Task: estimate the r2SCAN result for near-interface Al_Si in SiO2/4H-SiC (polar faces) (0.6 Å deep in 4H-SiC, interface 1, Si-face (0001) 4H-SiC/SiO2) (remark: one site in one model; shallow levels aren't counted).
Answer: stable charge with the Fermi level at the VBM of 4H-SiC 0.00 e and stable charge with the Fermi level at the CBM of 4H-SiC -1 e